DFT results

Ga₂InYO₆ [#164], (0001) plane strained biaxially by +1.5% | GGA-PBEsol | hole effective mass (harmonic mean over directions) 1.971 m0 | ΔE vs. the undeformed cell 3.583 meV/atom | average in-plane stress (σxx + σyy)/2 (tensile > 0) 3.283 GPa
Mn₂SeO₄F₂ [#15] | r²SCAN | magnetization M 0.00 μB per atom